Calculated properties

| crystal | space group | method | offset of the lowest direct gap above the band gap calculated with DD-RSH-CAM [eV] |
|---|---|---|---|
| GeTe | P63mc | DD-RSH-CAM with spin-orbit coupling | 0.63 |
| V2W8Mo2O35 | P1 | DD-RSH-CAM with spin-orbit coupling | 0.00 |
| CdSc2Se4 | Fd-3m | DD-RSH-CAM with spin-orbit coupling | 0.00 |
| CsAgHfSe2S | Pnma | DD-RSH-CAM with spin-orbit coupling | 0.00 |
| Si3As2H6 | I-43m | DD-RSH-CAM with spin-orbit coupling | 0.00 |
| LiPtRhO4 | P2/m | DD-RSH-CAM with spin-orbit coupling | 0.08 |
| CaBi2S4 | R-3m | DD-RSH-CAM with spin-orbit coupling | 0.00 |
| 1T-HfS2 | P-3m1 | DD-RSH-CAM with spin-orbit coupling | 0.92 |